DFT results

| compound | symmetry | case | method | remark | E_surf [J/m^2] |
|---|---|---|---|---|---|
| Au2Ag3In2 | C2/m | (001) surface, 13.1 Å film | OFR2 | doubtful: it includes the strain energy of another functional's geometry | 0.82 |
| Sr2Pd2Ag | P4/mbm | (100) surface, 18.5 Å film | TM | doubtful: it includes the strain energy of another functional's geometry | 0.93 |
| Ga2Al2PSb3 | Cm | (010) surface, 4.2 Å film | DFT (PBEsol) | - | 0.52 |
| Pd5Pt2 | #12 | (0 0 1)-oriented surface, 6.1 Å thick layer | PET-OMAD-S (machine-learned potential) | - | 1.88 |
| CuTi5 | #65 | (1 0 0)-oriented surface, 4.0 Å thick layer | hybrid DFT (HSE06) | doubtful: it includes the strain energy of another functional's geometry | 1.69 |
| V2Nb | #194 | (10-10)-oriented surface, 4.4 Å thick layer | r²SCAN+SOC | doubtful: it includes the strain energy of another functional's geometry | 2.82 |
| PdRa2O3 | #71 | (0 0 1)-oriented surface, 20.2 Å thick layer | DFT (PBEsol) | - | 0.40 |
| cubic double perovskite NbYBa2O6 | - | (1 1 0)-oriented surface, 5.9 Å thick layer | DFT (PBEsol) | - | 1.24 |
| ordered PbS0.5Se0.5 | #141 | (1 1 0)-oriented surface, 6.4 Å thick layer | LAK | doubtful: it includes the strain energy of another functional's geometry | 0.58 |
| AlCuNi | #107 | (1 1 0)-oriented surface, 8.2 Å thick layer | DFT (PBEsol) | - | 1.64 |
| arsenopyrite-type RhSb2 | - | (0 0 1)-oriented surface, 9.0 Å thick layer | vdW-DF3-opt2 | doubtful: it includes the strain energy of another functional's geometry | 1.06 |
| Al5CuRh4 | #123 | (1 0 1)-oriented surface, 11.6 Å thick layer | r²SCAN+SOC | doubtful: it includes the strain energy of another functional's geometry | 2.64 |
| ordered Sb2Se0.5Te2.5 | #44 | (1 0 0)-oriented surface, 8.7 Å thick layer | hybrid DFT (HSE06) | doubtful: it includes the strain energy of another functional's geometry | 0.03 |
| La3Cu2Sn2 | Immm | (100) surface, 6.6 Å film | DFT (LDA) | doubtful: it includes the strain energy of another functional's geometry | 1.22 |
| CsAuC2 | P4/mmm | (110) surface, 10.0 Å film | DFT (PBEsol) | - | 0.12 |
| Al4Cu2Ti | #160 | (11-20)-oriented surface, 4.2 Å thick layer | DFT (r2SCAN) | - | 1.36 |